orthorhombic Al3GaN2As2 [Cmm2] / PBE / calculated band gap: 0.0 eV
(11-20) rhombohedral CdZnNCl surface [R3m], 5.2 Å film / PBEsol / surface energy: 0.5 J/m²
trigonal Cd3Zn3S5Te [P3m1] / HSE03 / calculated widest gap near the Fermi level: 0.950 eV / calculated gap between filled and empty levels: 0.950 eV
(1 1 1) Cs2SnI6 double perovskite surface, 13.9 Å film / PBEsol (remark: doubtful: it includes the strain energy of another functional's geometry) / surface energy: 0.1 J/m²